Calculated properties

[r2SCAN+rVV10] Ba2Sr3Sb3 (P63/mcm): atomic volume = 39.1 Å³/atom
[r2SCAN meta-GGA] TiV₂N₃ (P-3m1, no. 164): ρ = 5.79 g/cm^3, decomposition energy (negative if stable) = 65 meV/atom, E_coh = 6.22 eV per atom, N(EF) = 0.36 per eV per atom
[HSEsol] SrLaZnTaO₆ (P2₁, no. 4): formation enthalpy = -3.02 eV per atom
[r2SCAN+rVV10] CsPd₂Te₃ (R-3m, no. 166): ρ = 6.26 g/cm^3, decomposition energy (negative if stable) = 12 meV/atom, E_coh = 3.50 eV per atom
[GGA-PBEsol] CaIrSi (P4/nmm, no. 129): incompressibility = 83 GPa
[r2SCAN meta-GGA] Ir₂FeAl (211) (Fm-3m, no. 225): vacuum work function = 4.57 eV
[r2SCAN meta-GGA] MnGaO₃ (P-1, no. 2): atomic volume = 10.0 Å³/atom
[HSE06 hybrid DFT] ordered AgGa₀.₅Al₀.₅O₂ (Pc, no. 7): calculated direct band gap = 2.31 eV, bandgap calculated with spin–orbit coupling (SOC) = 2.11 eV, ρ = 5.87 g/cm^3, decomposition energy (negative if stable) = 46 meV/atom